[r2SCAN+rVV10 with HSE06 band edges] cubic CdS (110) covered by rhombohedral RbTbS2 (10-14) (remark: 4f levels left out): valence-band edge of RbTbS2 above that of CdS = -0.0146 eV, conduction-band edge of RbTbS2 above that of CdS = 1.00 eV
[r2SCAN] CrB-type YSi (Cmcm): volume per atom = 21.7 Å³/atom